According to optB88-vdW//rev-vdW-DF2, *Al(CH3CH(CH2)CH3)2Cl → *Al(CH3CH(CH2)CH3)2 + *Cl on RuAl(110) (Al/Ru termination) (remark: the same calculation in rev-vdW-DF2 missed its lab check) has an ETS − EIS, with the adsorbed reactant as initial state of 0.36 eV and a TS energy vs. gas-phase reactant of -2.23 eV. At the finite-field PBEsol level, those unreacted Ge-H bonds that were held in place (2 per cell) around the step O-H* + MoO2Cl2 → O-MoO2Cl* + HCl on Si0.5Ge0.5(100) in which the dimer Si carries OH and the dimer Ge carries H, alternating sides along the row (1.2 nm² per periodic cell) (remark: not checked against measurements; one random arrangement of the alloy; the product may have lower forms; each bond is taken as a local mode) shows a total stretching-mode intensity IIR after the reaction step (surface-normal field) of 31 km/mol.